Calculated properties

| compound | space group | system | functional | remark | result |
|---|---|---|---|---|---|
| (111)-oriented HfV47N24 surface | Cm | - | r²SCAN | - | surface energy 2.83 J/m² |
| Mg9Si5 | P6_3/m | - | r²SCAN | - | volume 19.4 Å³ per atom |
| (0001)-oriented potassium sulphite surface | P-3m1 | - | r²SCAN | - | surface energy 0.31 J/m² |
| CuHg2GaTe4 | Pmn2_1 | - | r2SCAN+rVV10 | - | volume 30.6 Å³ per atom |
| (331)-oriented Ba3Zn5In2O11 surface | F-43m | - | r²SCAN | - | surface energy 1.22 J/m² |
| V3AlC2 | P63/mmc | (10-10) surface | r²SCAN | - | work function 4.26 eV |
| AuSc7In8F48 | R-3 | - | PBE0 | the magnetic order is undecided | net moment 0.03 μB per atom |
| LiYI4 | P2/m | - | r²SCAN | - | shear modulus 5 GPa; Young's modulus 13 GPa |